We ran r2SCAN+rVV10 on the band of the antisymmetric Si-C stretch of CH3 bonded to Si (mixed with the rock of CH3 bonded to Si; motion of the slab's own bonds; one mode per cell) on amorphous SiO2 with 4.1 Si-CH3 per nm² (1.5 nm² cell) (remark: not checked against measurements; one small patch, and a learned potential made the glass) and found that its infrared intensity (per cell, field normal to the surface) is 10 km/mol.